Calculated properties

We ran HSE06 on r2SCAN geometries on an O atom (bonded to 1 Ga and 2 Zn; 2.74 Å from the defect) at an O vacancy holding one H (charge +1; as H on metal; the missing O was bonded to 2 Ga and 1 Zn; nearest metals Ga at 1.8 Å, Ga at 2.0 Å, Zn at 2.7 Å, Zn at 2.9 Å and Zn at 3.2 Å) in melt-quenched amorphous InGaZnO₄ (quench rate 3 K/ps) (remark: such values missed their lab check; a learned potential made the glass) and found that its oxygen-17 quadrupolar coupling C_Q is 5.52 MHz.